Simulation summary

## α-quartz SiO2 (P3_221), C on the Si site next to the Si vacancy, charge -4, C1 symmetry, local vibrational mode: the highest of 2, mainly a stretch of O-C
DFT-r2SCAN results
remark: the structure may be metastable in r2SCAN
kinetic energy distribution (KED) fraction for the C atom in the defect: 0.65
fraction of the mode's kinetic energy on one O atom 1.20 Å from the defect C atom: 0.34
angle between the c axis and the displacement of the defect C atom: 62 degrees